First-principles data

PBE0-D3(BJ)//ωB97X-D3(BJ) predicts that the gas-phase dissociation InH2(NHMe) → InH2 + NHMe (remark: not checked against measurements) has a bond dissociation energy D_0 of 2.82 eV.

CCSD(T)//ωB97X-D3(BJ) predicts that the gas-phase dissociation CF3OCHF2 → CF3O + CHF2 (parent molecule: difluoromethyl trifluoromethyl ether) (remark: not checked against measurements) has a bond dissociation energy D_0 of 4.55 eV.

r2SCAN-D4//ωB97X-D3(BJ) predicts that cleavage of the Ru(CO)₃(NH₃)–CO bond in gas-phase Ru(CO)₄(NH₃) (remark: not checked against measurements) has a bond dissociation energy D_0 of 1.36 eV.

r2SCAN-D4//ωB97X-D3(BJ) predicts that cleavage of the SiF₂–SiH₃ bond in gas-phase Si(SiH₃)F₂ (remark: not checked against measurements) has a bond dissociation energy D_0 of 1.38 eV.

ωB97M-V//ωB97X-D3(BJ) predicts that the gas-phase dissociation Se(vinyl)2 → Se(vinyl) + C2H3 (remark: not checked against measurements) has a bond dissociation energy D_0 of 2.99 eV.

PBE0-D3(BJ)//ωB97X-D3(BJ) gives the gas-phase dissociation CoMe → Co + CH3 (remark: not checked against measurements; the double hybrid and the other functionals disagree) a bond dissociation energy D_0 of 2.35 eV.

CCSD(T)//ωB97X-D3(BJ) gives cleavage of the MoCl₂–CO bond in gas-phase MoCl₂(CO) (remark: not checked against measurements; a ground state's spin is unsure) a bond dissociation energy D_0 of 0.97 eV.

B2GP-PLYP-D3(BJ)//ωB97X-D3(BJ) gives MoHCl → MoCl + H (gas phase) (remark: not checked against measurements) a bond dissociation energy D_0 of 2.40 eV.